{"compound": "gaseous MoCl4(PMe3)2", "system": "name: tetrachlorobis(trimethylphosphine)molybdenum", "method": "ωB97X-D3(BJ)", "Hirshfeld spin population on each trimethylphosphine ligand": 0.05}